First-principles data

When the Nb-V-Pd compound NbVPd2 (#123) is calculated with r2SCAN, the avg. Bader vol. (Nb) is 14.4 Å3, the avg. Bader vol. (V) is 11.0 Å3 and the avg. Bader vol. (Pd) is 17.9 Å3.

We ran r2SCAN on the Mn-Fe compound Mn3Fe5 (#25) and found that its avg. Bader vol. (Mn) is 12.4 Å3 and its avg. Bader vol. (Fe) is 12.3 Å3.

When the Y-Au-Bi compound Y3Au3Bi4 (#220) is calculated with r2SCAN+rVV10, the avg. Bader vol. (Y) is 16.8 Å3, the avg. Bader vol. (Au) is 26.7 Å3 and the avg. Bader vol. (Bi) is 31.0 Å3.

When Sc2HfCo (Cmcm) is calculated with r2SCAN, the avg. Bader vol. (Sc) is 13.1 Å3, the avg. Bader vol. (Hf) is 27.5 Å3 and the avg. Bader vol. (Co) is 25.7 Å3.

When the Co-Ir-Sn compound CoIrSn4 (#123) is calculated with r2SCAN, the avg. Bader vol. (Co) is 15.3 Å3, the avg. Bader vol. (Ir) is 23.9 Å3 and the avg. Bader vol. (Sn) is 20.9 Å3.

We ran r2SCAN on Cu3SnP7 (copper tin phosphide) (#11) and found that its avg. Bader vol. (Cu) is 14.7 Å3, its avg. Bader vol. (Sn) is 20.5 Å3 and its avg. Bader vol. (P) is 18.5 Å3.

We ran r2SCAN on the Sr-In compound SrIn7 (#225) and found that its avg. Bader vol. (Sr) is 19.2 Å3 and its avg. Bader vol. (In) is 28.6 Å3.

When HfZr (P-6m2) is calculated with r2SCAN, the avg. Bader vol. (Hf) is 24.4 Å3 and the avg. Bader vol. (Zr) is 21.2 Å3.

When SnCrSbO6 (#163) is calculated with r2SCAN+U, the avg. Bader vol. (Cr) is 7.5 Å3, the avg. Bader vol. (Sn) is 10.1 Å3, the avg. Bader vol. (Sb) is 8.8 Å3 and the avg. Bader vol. (O) is 12.2 Å3.

We ran r2SCAN+rVV10 on Li2AgVS4 (P-42m) and found that its avg. Bader vol. (Li) is 3.6 Å3, its avg. Bader vol. (Ag) is 22.9 Å3, its avg. Bader vol. (V) is 9.5 Å3 and its avg. Bader vol. (S) is 37.0 Å3.

We ran r2SCAN on La2SiO4CN2 (#14) and found that its avg. Bader vol. (La) is 18.2 Å3, its avg. Bader vol. (Si) is 2.8 Å3, its avg. Bader vol. (C) is 5.8 Å3, its avg. Bader vol. (O) is 14.5 Å3 and its avg. Bader vol. (N) is 15.7 Å3.

When Ti2Sc2O5S2 (#139) is calculated with r2SCAN, the avg. Bader vol. (Sc) is 9.4 Å3, the avg. Bader vol. (Ti) is 7.2 Å3, the avg. Bader vol. (O) is 14.2 Å3 and the avg. Bader vol. (S) is 22.3 Å3.

We ran r2SCAN+rVV10 on CsAsSe3 (#4) and found that its avg. Bader vol. (Cs) is 38.8 Å3, its avg. Bader vol. (As) is 25.7 Å3 and its avg. Bader vol. (Se) is 33.9 Å3.

We ran r2SCAN on CeFeSi2 (cerium iron silicide) (#2) and found that its avg. Bader vol. (Ce) is 19.6 Å3, its avg. Bader vol. (Fe) is 13.6 Å3 and its avg. Bader vol. (Si) is 17.6 Å3.

We ran r2SCAN+rVV10 on C7H4BClF3KO (#14) and found that its avg. Bader vol. (F) is 14.6 Å3.

When pyrochlore Ir2Gd2O7 is calculated with r2SCAN, the avg. Bader vol. (Gd) is 13.9 Å3, the avg. Bader vol. (Ir) is 12.7 Å3 and the avg. Bader vol. (O) is 11.6 Å3.

We ran r2SCAN on Zr3Co6Si5 (zirconium cobalt silicide) (#59) and found that its avg. Bader vol. (Zr) is 12.7 Å3, its avg. Bader vol. (Co) is 12.9 Å3 and its avg. Bader vol. (Si) is 14.0 Å3.

When ordered Ba0.25Sr0.25Ca0.5Cl2 (#10) is calculated with r2SCAN+rVV10, the avg. Bader vol. (Ba) is 27.1 Å3, the avg. Bader vol. (Sr) is 18.8 Å3, the avg. Bader vol. (Ca) is 13.6 Å3 and the avg. Bader vol. (Cl) is 36.1 Å3.

When the Zr-Ni-Ru-In compound ZrNiRuIn (#216) is calculated with r2SCAN, the avg. Bader vol. (Zr) is 13.3 Å3, the avg. Bader vol. (Ni) is 14.9 Å3, the avg. Bader vol. (Ru) is 20.2 Å3 and the avg. Bader vol. (In) is 16.7 Å3.

When RhAs2 (rhodium arsenide) (#58) is calculated with r2SCAN, the avg. Bader vol. (Rh) is 16.3 Å3 and the avg. Bader vol. (As) is 18.2 Å3.

We ran r2SCAN+U on FeCsAsF6 (#5) and found that its avg. Bader vol. (Cs) is 37.7 Å3, its avg. Bader vol. (Fe) is 10.8 Å3, its avg. Bader vol. (As) is 14.1 Å3 and its avg. Bader vol. (F) is 15.9 Å3.

We ran r2SCAN on Y3Ir2Ga2 (Pbcm) and found that its avg. Bader vol. (Y) is 16.2 Å3, its avg. Bader vol. (Ir) is 27.9 Å3 and its avg. Bader vol. (Ga) is 21.4 Å3.

When the Ca-Mg-Zn compound CaMgZn (#57) is calculated with r2SCAN, the avg. Bader vol. (Ca) is 16.7 Å3, the avg. Bader vol. (Mg) is 13.6 Å3 and the avg. Bader vol. (Zn) is 43.5 Å3.

When the V-Cr-Al compound V4CrAl (#10) is calculated with r2SCAN, the avg. Bader vol. (V) is 13.0 Å3, the avg. Bader vol. (Cr) is 14.0 Å3 and the avg. Bader vol. (Al) is 14.9 Å3.